| Crystal | Space group | Theory | Result |
|---|---|---|---|
| tetragonal LaAgCdF₆ | P4₂nm | r²SCAN+SOC | valence spin splitting 0.00 meV; conduction spin splitting 0.00 meV |
| monoclinic C₄H₁₄F₄N₂Si | P2₁/c | r²SCAN+SOC | valence spin splitting 0.00 meV; valence spin splitting coefficient α 0.00 eV Å; conduction spin splitting 0.00 meV; conduction spin splitting coefficient α 0.00 eV Å |
| tetragonal HgZnGeS₄ | I-4 | r²SCAN+SOC | valence spin splitting 33 meV; conduction spin splitting 0.00 meV |
| monoclinic Ba₃SiBr₂ | C2/m | r²SCAN+SOC | valence spin splitting 0.00 meV; valence spin splitting coefficient α 0.00 eV Å; conduction spin splitting 0.00 meV; conduction spin splitting coefficient α 0.00 eV Å |